Simulation summary

According to WC, MnAl (#123) (uud state) has a density of states within about 0.4 eV of the Fermi level of 0.735 states/eV per atom, a spin polarisation near the Fermi level of 2.51 %, a largest spin moment on one atom of 2.602 μB and an energy relative to the parallel start of 101.5 meV per Mn atom. Measurements on MnAl (τ, P4/mmm) find an ordered moment of 1.94 μB (for Mn).